Computed values

Calculations on the etch step CCl4(g) → CCl3 (near the surface, with no covalent bond to it) + Cl (on 1 Al), with the surface's Al-O formed, where the CCl3 is held as a cation (CCl4 breaking its C-Cl bond) on clean a-Al₂O₃ surface (A_cell = 1.11 nm²) with r²SCAN+rVV10 (remark: one patch of a glass that a learned potential made; charges from the smooth valence density) yield a Bader effective charge of the reacting Al atom at the reaction's saddle point of 2.48 e, a Bader effective charge of the reacting O atom at the reaction's saddle point of -1.65 e, a Bader effective charge of the reacting C atom at the reaction's saddle point of 0.40 e and a Bader effective charge of the reacting Cl atom at the reaction's saddle point of -0.64 e.